Calculations on a C dangling bond with three Si neighbors and an added F atom near the polar 4H-SiC/SiO<sub>2</sub> interface in model 2 (1.0 Å into the 4H-SiC from its (000-1) carbon-face interface with SiO<sub>2</sub> (interface 2)) with DFT-r2SCAN (remark: one site in one model; the site was built around H, so may be tight; a lower structure may be missing; not checked against measurements) yield a binding energy (positive if bound) relative to interstitial F 7.2 Å into the 4H-SiC (Fermi level at the VBM of 4H-SiC) of 3.79 eV, a binding energy (positive if bound) relative to interstitial F 7.2 Å into the 4H-SiC (Fermi level at mid-gap of 4H-SiC) of 3.46 eV and a binding energy (positive if bound) relative to interstitial F 7.2 Å into the 4H-SiC (Fermi level at the CBM of 4H-SiC) of 0.86 eV.